Calculated properties

At the PW91 level, MgReSbBi (I4/mmm, No. 139) shows an E_f of 0.41 eV per atom.
At the PBE0@PBE level, CSi₃O₈ (R3m, No. 160) shows a calculated band-gap energy of 7.80 eV.